Calculated properties

Task: estimate the MACE-MPA-0 (machine-learned potential) result for Sr6SiGeO2 in Pmma, #51 (ordered Pmma structure with 67% unlike-atom pairs).
Answer: E_form -1.43 eV per atom

Q: What does PET-MAD-S 1.6+D3(BJ) (machine-learned potential) give for LiAgF4 in P21/c (+1.5% uniaxial strain along [100])?
A: The volume per atom is 12.7 Å³/atom.

Task: estimate the HSE06@PBE result for a nanosheet of arsenic triselenide (As2Se3).
Answer: calculated band gap 2.10 eV

Q: What does SevenNet-l3i5 (machine-learned potential) give for V4CP2 in P-62m, #189?
A: The volume per atom is 11.9 Å³/atom.

Task: estimate the DFT (PBE) result for ZrNi6Ge6 in P6/mmm, #191.
Answer: E_form -0.37 eV per atom

Q: What does PET-OMAD-S (machine-learned potential) give for PbSi5C3Ge3 in P3m1, #156?
A: The E_form is 0.45 eV per atom.

Task: estimate the DFT (PBEsol) result for Y2InGaO6 in P-6m2, #187 (uniaxially strained by +2% along [1-100], zero transverse strain).
Answer: hole effective mass m_h* harmonically averaged over directions 1.149 mₑ, elastic strain energy 3.543 meV/atom and tension-positive uniaxial stress 4.588 GPa

Task: estimate the PBE0@PBE result for Zr7P4O8 in P-1, #2.
Answer: calculated minimum direct energy gap 2.325 eV

Task: estimate the DFT (PBE) result for a nanosheet of Pd2TeSeS2 (-1% equibiaxial in-plane strain).
Answer: calculated band gap 1.30 eV

Q: What does DFT (PBEsol) give for Sr2ZrRuO6 in P4/mmm?
A: The volume per atom is 13.1 Å³/atom.

Q: What does PBE+D3(BJ) give for Mo4SSe7 in Cm, #8 (+1.6% equibiaxial strain in (100))?
A: The volume per atom is 19.9 Å³/atom.

Task: estimate the DFT (PBE) result for Ru5Pt3Ag2 in Cmmm, #65 (+1.5% [100] uniaxial strain).
Answer: a 3.934 Å, lattice parameter b 19.36 Å, c 3.972 Å, mass density 14.35 g/cm³, mean NN distance 2.718 Å and shortest Pt–neighbor distance in the first coordination shell 2.711 Å